First-principles data

Formula & Space group & Theory & Surface energy [J/m2] \\
\hline
Dy2ThGa4 (001) surface & Immm, #71 & r²SCAN & 0.9 \\